First-principles data

We ran PET-OMat-S (machine-learned potential) on the (100) surface of RuFe2 (Fmmm) (5.7 Å film) and found that its surface energy σ is 2.52 J/m^2.

We ran DFT-PBE on the orthorhombic GeSi (100) surface (#62) (16.3-Å-thick slab passivated with hydrogen) and found that its ionization potential is 4.32 eV.

We ran DFT-PBEsol on orthorhombic tantalum niobium phosphide (TaNbP$_2$) (#44) and found that its length of lattice vector a is 3.311 Å, its b is 3.321 Å and its lattice constant c is 11.28 Å.

We ran DFT (LDA) on a sheet of WMoSe4 (Pmma) (1 layer) and found that its harmonic mean of the directional hole effective masses is 0.516 m0.

We ran DFT (LDA) on the monoclinic intermetallic AgCu$_2$Sn (010) surface (#11) (6.5-Å-thick slab) and found that its density of electronic states g(E) within roughly 0.2 eV on either side of the Fermi level is 0.314 states/eV per atom.

We ran MS2 on the FeSi-type cobalt monosilicide (001) surface (4.4-Å-thick slab) and found that its electron work function is 4.64 eV. As measured, CoSi (P213) has a work function of 4.87 eV (polycrystal).

We ran DFT-PBEsol on the rhombohedral In$_2$PSb (11$\bar{2}$0) surface (#160) (6.6-Å-thick slab) and found that its calculated VBM–CBM gap is 0.27 eV.

We ran PW91 on the MoPt2-type Ni$_2$V (001) surface (11.4-Å-thick slab) (remark: doubtful: it includes the strain energy of another functional's geometry) and found that its surface energy σ is 2.63 J/m^2.

We ran DFT-PBEsol on a Ge substitutional on Bi in alpha-bismuth ferrite (site fraction 1/6) (remark: doubtful) and found that its cell spin magnetic moment is 0.416 μ_B and its maximum site-projected spin moment is 3.637 μ_B.

When the (010) face of orthorhombic yttrium scandium nitride (YSc$_4$N$_5$) (#71) (9.2-Å-thick slab) is calculated with PET-OMAD-S (machine-learned potential), the surface energy σ is 1.23 J/m^2.

We ran DFT-PBEsol on rhombohedral indium gallium oxide (InGaO$_3$) (#161) and found that its mass density is 7.002 g/cm^3, its avg. NN distance r$_{NN}$ is 1.978 Å, its length of lattice vector a is 5.262 Å, its lattice constant c is 13.80 Å and its mean nearest-neighbour (NN) distance of gallium for a coordination number of 6 is 2.023 Å.

We ran DFT-PBEsol on a neutral O vacancy (next to 2 Si) in TiSi2O6 (C222) (36-atom cell, from the pure elements) and found that its defect formation enthalpy ΔH$_f$ is 5.54 eV.